DFT results

DFT (PBEsol) run on O₈ScSi₂Ta (I4̄, tetragonal), point defect Zr_Sc, 1 of 4 replaced finished: total magnetic moment per cell = 1 μ_B, maximum site-projected spin moment = 0.127 μ_B
r2SCAN meta-GGA run on K2CdN12 (C2/m), neutral N vacancy (site 4 of 6), 45-atom cell finished: total magnetic moment per cell = 1 μ_B, maximum site-projected spin moment = 0.167 μ_B
r2SCAN+rVV10 run on ferrous pyrophosphate (C2/m, monoclinic), point defect Ge_P, 1 of 6 replaced finished: total magnetic moment per cell = 25 μ_B, maximum site-projected spin moment = 3.695 μ_B
HSE06 hybrid DFT run on CrMo₂N₂Ta (P4mm, tetragonal), point defect W_Ta, 1 of 4 replaced (remark: doubtful: the k-mesh, or the interpolation on it, may be too coarse) finished: total magnetic moment per cell = 6.951 μ_B